Calculated properties

| crystal | system | functional | q_IAO(Ag) [e] | IAO partial charge on coordinated I [e] | OH2 ligand group charge from intrinsic atomic orbital analysis [e] | net atomic charge of the most positive H from IAO population analysis [e] |
|---|---|---|---|---|---|---|
| [AgI(H2O)] in aqueous solution | linear singlet complex | ωB97M-V/SMD//B3LYP-D4 with no outer waters | 0.61 | -0.71 | 0.09 | 0.437 |